1. PrFeGe2O7 (P21/c): r2SCAN+U 4p-projected electron count per Ge site in the occupied bands 1.0, Ge 4p-band center vs. VBM (occupied states) -4.04 eV, 2p-projected electron count per O site in the occupied bands 5.0, O 2p-band center vs. VBM (occupied states) -2.41 eV
2. RhSF (No. 14): r²SCAN 4d-projected electron count per Rh site in the occupied bands 7.7, Rh 4d-band center vs. VBM (occupied states) -2.63 eV, 3p-projected electron count per S site in the occupied bands 4.1, S 3p-band center vs. VBM (occupied states) -4.07 eV, 2p-projected electron count per F site in the occupied bands 5.6, F 2p-band center vs. VBM (occupied states) -5.27 eV
3. Tl2Pb3ThTe6 (C2/m): r2SCAN+rVV10 6s-projected electron count per Tl site in the occupied bands 1.9, Tl 6s-band center vs. VBM (occupied states) -4.65 eV, 6p-projected electron count per Tl site in the occupied bands 1.2, 6s-projected electron count per Pb site in the occupied bands 2.0, Pb 6s-band center vs. VBM (occupied states) -7.69 eV, 6p-projected electron count per Pb site in the occupied bands 1.7
4. CsAgV2Cl8 (No. 147): r2SCAN+U+rVV10 5p-projected electron count per Cs site in the occupied bands 6.0, Cs 5p-band center vs. VBM (occupied states) -7.34 eV, 4d-projected electron count per Ag site in the occupied bands 9.9, Ag 4d-band center vs. VBM (occupied states) -2.08 eV, 3d-projected electron count per V site in the occupied bands 3.4, V 3d-band center vs. VBM (occupied states) -2.25 eV
5. Tl2CaInBr5 (Cmc21): r2SCAN+rVV10 6s-projected electron count per Tl site in the occupied bands 1.9, Tl 6s-band center vs. VBM (occupied states) -4.17 eV, 6p-projected electron count per Tl site in the occupied bands 0.8, 5s-projected electron count per In site in the occupied bands 1.9, In 5s-band center vs. VBM (occupied states) -2.46 eV, 5p-projected electron count per In site in the occupied bands 0.9
6. V2WSi6 (No. 21): r²SCAN 3d-projected electron count per V site in the occupied bands 4.3, occupied V 3d band center relative to the Fermi level -2.10 eV, 5d-projected electron count per W site in the occupied bands 5.5, occupied W 5d band center relative to the Fermi level -3.44 eV, 3p-projected electron count per Si site in the occupied bands 2.7, occupied Si 3p band center relative to the Fermi level -4.98 eV
7. CsMn4S8 (No. 166): r2SCAN+rVV10 5p-projected electron count per Cs site in the occupied bands 6.0, occupied Cs 5p band center relative to the Fermi level -8.91 eV, 3d-projected electron count per Mn site in the occupied bands 5.3, occupied Mn 3d band center relative to the Fermi level -3.94 eV, 3p-projected electron count per S site in the occupied bands 4.7, occupied S 3p band center relative to the Fermi level -3.66 eV
8. CsAmTe4 (P4/nbm): r2SCAN+rVV10 5p-projected electron count per Cs site in the occupied bands 6.0, occupied Cs 5p band center relative to the Fermi level -8.76 eV, 6d-projected electron count per Am site in the occupied bands 2.0, 5f-projected electron count per Am site in the occupied bands 6.6, occupied Am 5f band center relative to the Fermi level -0.54 eV, 5s-projected electron count per Te site in the occupied bands 1.8
9. Mg2AgGa2Al2 (C2/m): r²SCAN 3p-projected electron count per Al site in the occupied bands 2.4, occupied Al 3p band center relative to the Fermi level -3.61 eV
10. YRu2 (Fd-3m): r²SCAN 4d-projected electron count per Y site in the occupied bands 2.0, occupied Y 4d band center relative to the Fermi level -2.20 eV, 4d-projected electron count per Ru site in the occupied bands 7.3, occupied Ru 4d band center relative to the Fermi level -2.41 eV
11. C8H5F (No. 14): r2SCAN+rVV10 2p-projected electron count per C site in the occupied bands 2.8, C 2p-band center vs. VBM (occupied states) -4.39 eV, 1s-projected electron count per H site in the occupied bands 0.7, H 1s-band center vs. VBM (occupied states) -6.17 eV, 2p-projected electron count per F site in the occupied bands 5.3, F 2p-band center vs. VBM (occupied states) -5.92 eV
12. Dy2NiSn6 (No. 65): r²SCAN 5p-projected electron count per Sn site in the occupied bands 2.7, occupied Sn 5p band center relative to the Fermi level -3.04 eV
13. Ni2InSeS2 (No. 9): r²SCAN 3d-projected electron count per Ni site in the occupied bands 8.6, Ni 3d-band center vs. VBM (occupied states) -2.30 eV, 5s-projected electron count per In site in the occupied bands 1.0, In 5s-band center vs. VBM (occupied states) -6.98 eV, 5p-projected electron count per In site in the occupied bands 1.6, 4p-projected electron count per Se site in the occupied bands 4.6
14. Ti2CuGe2 (No. 12): r²SCAN 3d-projected electron count per Ti site in the occupied bands 3.0, occupied Ti 3d band center relative to the Fermi level -1.70 eV, 3d-projected electron count per Cu site in the occupied bands 9.7, occupied Cu 3d band center relative to the Fermi level -4.05 eV, 4s-projected electron count per Ge site in the occupied bands 1.4, occupied Ge 4s band center relative to the Fermi level -9.52 eV
15. SrMgSn(PO4)2 (No. 2): r²SCAN 2p-projected electron count per O site in the occupied bands 5.1, O 2p-band center vs. VBM (occupied states) -3.47 eV
16. Ca2Rh3GaGe4 (P-4m2): r²SCAN 4s-projected electron count per Ge site in the occupied bands 1.4, occupied Ge 4s band center relative to the Fermi level -9.13 eV, 4p-projected electron count per Ge site in the occupied bands 2.9, occupied Ge 4p band center relative to the Fermi level -3.49 eV
17. Cs3Re2OCl10 (No. 139): r2SCAN+rVV10 5p-projected electron count per Cs site in the occupied bands 6.0, Cs 5p-band center vs. VBM (occupied states) -7.31 eV, 5d-projected electron count per Re site in the occupied bands 4.8, Re 5d-band center vs. VBM (occupied states) -3.67 eV, 2p-projected electron count per O site in the occupied bands 4.6, O 2p-band center vs. VBM (occupied states) -5.84 eV
18. Ba2HgAsP (No. 36): r2SCAN+rVV10 4p-projected electron count per As site in the occupied bands 4.8, As 4p-band center vs. VBM (occupied states) -1.32 eV, 3p-projected electron count per P site in the occupied bands 4.7, P 3p-band center vs. VBM (occupied states) -1.77 eV
19. AgAu3Al (P21/c): r²SCAN 4d-projected electron count per Ag site in the occupied bands 9.8, occupied Ag 4d band center relative to the Fermi level -4.77 eV, 5d-projected electron count per Au site in the occupied bands 9.7, occupied Au 5d band center relative to the Fermi level -4.85 eV, 3p-projected electron count per Al site in the occupied bands 2.4, occupied Al 3p band center relative to the Fermi level -4.29 eV
20. La2MnPt3Ge4 (No. 115): r²SCAN 5d-projected electron count per Pt site in the occupied bands 8.9, occupied Pt 5d band center relative to the Fermi level -3.90 eV, 4s-projected electron count per Ge site in the occupied bands 1.4, occupied Ge 4s band center relative to the Fermi level -9.01 eV, 4p-projected electron count per Ge site in the occupied bands 2.9, occupied Ge 4p band center relative to the Fermi level -3.45 eV
21. La2PdO4 (No. 130): r²SCAN 5d-projected electron count per La site in the occupied bands 1.2, La 5d-band center vs. VBM (occupied states) -3.13 eV, 4f-projected electron count per La site in the occupied bands 0.2, La 4f-band center vs. VBM (occupied states) -2.05 eV, 4d-projected electron count per Pd site in the occupied bands 8.6, Pd 4d-band center vs. VBM (occupied states) -2.19 eV
22. C9H14N2O4Pt (No. 2): r2SCAN+rVV10 2p-projected electron count per C site in the occupied bands 2.7, C 2p-band center vs. VBM (occupied states) -5.38 eV, 2p-projected electron count per O site in the occupied bands 4.7, O 2p-band center vs. VBM (occupied states) -3.85 eV
23. Mo2Cr3B2 (No. 12): r²SCAN 4d-projected electron count per Mo site in the occupied bands 5.1, occupied Mo 4d band center relative to the Fermi level -3.28 eV, 3d-projected electron count per Cr site in the occupied bands 5.1, occupied Cr 3d band center relative to the Fermi level -2.61 eV, 2p-projected electron count per B site in the occupied bands 2.5, occupied B 2p band center relative to the Fermi level -4.59 eV
24. C9H14Br4 (No. 2): r2SCAN+rVV10 2p-projected electron count per C site in the occupied bands 3.2, 1s-projected electron count per H site in the occupied bands 0.7, H 1s-band center vs. VBM (occupied states) -4.21 eV, 4p-projected electron count per Br site in the occupied bands 5.1, Br 4p-band center vs. VBM (occupied states) -1.49 eV
25. Nb4C2SbS (No. 187): r²SCAN 5p-projected electron count per Sb site in the occupied bands 3.4, occupied Sb 5p band center relative to the Fermi level -3.90 eV, 3p-projected electron count per S site in the occupied bands 4.5, occupied S 3p band center relative to the Fermi level -5.83 eV
26. Tl2SrSe2 (No. 166): r2SCAN+rVV10 6s-projected electron count per Tl site in the occupied bands 1.7, Tl 6s-band center vs. VBM (occupied states) -5.24 eV, 6p-projected electron count per Tl site in the occupied bands 1.2, 4p-projected electron count per Se site in the occupied bands 4.9, Se 4p-band center vs. VBM (occupied states) -2.28 eV
27. In2GaBi (No. 11): r2SCAN+rVV10 5s-projected electron count per In site in the occupied bands 1.3, occupied In 5s band center relative to the Fermi level -4.62 eV, 5p-projected electron count per In site in the occupied bands 1.6, occupied In 5p band center relative to the Fermi level -3.72 eV, 4s-projected electron count per Ga site in the occupied bands 1.3, occupied Ga 4s band center relative to the Fermi level -5.54 eV
28. Nd3N2SeBr (No. 62): r2SCAN+rVV10 5d-projected electron count per Nd site in the occupied bands 1.7, Nd 5d-band center vs. VBM (occupied states) -2.23 eV, 2p-projected electron count per N site in the occupied bands 4.0, N 2p-band center vs. VBM (occupied states) -1.28 eV, 4p-projected electron count per Se site in the occupied bands 4.8, Se 4p-band center vs. VBM (occupied states) -2.39 eV
29. Hf2V3Si4 (P21/c): r²SCAN 5d-projected electron count per Hf site in the occupied bands 3.3, occupied Hf 5d band center relative to the Fermi level -3.09 eV, 3d-projected electron count per V site in the occupied bands 4.1, occupied V 3d band center relative to the Fermi level -2.15 eV, 3p-projected electron count per Si site in the occupied bands 3.0, occupied Si 3p band center relative to the Fermi level -3.97 eV
30. FrMoF4 (No. 127): r2SCAN+U 4d-projected electron count per Mo site in the occupied bands 3.8, Mo 4d-band center vs. VBM (occupied states) -2.43 eV, 2p-projected electron count per F site in the occupied bands 5.7, F 2p-band center vs. VBM (occupied states) -4.20 eV
31. orthorhombic SiP (Cmc21): r2SCAN+rVV10 3p-projected electron count per Si site in the occupied bands 2.5, 3p-projected electron count per P site in the occupied bands 3.6, P 3p-band center vs. VBM (occupied states) -3.34 eV
32. C18H24N2O10S2 (P-1): r2SCAN+rVV10 2p-projected electron count per C site in the occupied bands 2.8, C 2p-band center vs. VBM (occupied states) -4.87 eV, 1s-projected electron count per H site in the occupied bands 0.6, H 1s-band center vs. VBM (occupied states) -6.10 eV, 2p-projected electron count per O site in the occupied bands 4.8, O 2p-band center vs. VBM (occupied states) -3.48 eV